DFT results

compound; space group; functional; C13 [GPa]; C33 [GPa]; C44 [GPa]; direction-averaged ωp [eV]; free-carrier plasma energy in the ab plane [eV]; intraband plasma frequency ωp (E ∥ c) [eV]
PtZnAg2; #187; PBEsol; 102.8; 241.9; 35.70; 7.040; 7.719; 5.433